[r²SCAN] HfAgZnIn in P4mm: E_f = -0.15 eV per atom
[GGA-PBEsol] ScPd5As in P4/mmm: E_f = -0.73 eV per atom
[PET-OMat-S (machine-learned potential)] ordered MgS₀.₂₅Te₀.₇₅ in P3m1: E_f = -0.97 eV per atom
[HSE] RuGe₂Al₆ in P6̄2m: E_f = -0.26 eV per atom